First-principles data

Within HSE06 hybrid DFT, Hf on Zr's site next to interstitial O in monoclinic ZrO2 [P21/c] (charge +1, spin 1/2, about C1 symmetry, nucleus: Zr with 8 O at 2.07 to 2.58 Å, 2.58 Å from the atom with the most spin) (remark: this charge is never the stable one) is found to have a quadrupole coupling eQVzz/h of ⁹¹Zr of -26.9 MHz, a field-gradient asymmetry η of 0.14, a net spin on the atom (in its Voronoi cell) of -0.004 electrons, a net s spin on the atom (in its PAW sphere) of -0.001 electrons and a net d spin on the atom (in its PAW sphere) of -0.003 electrons.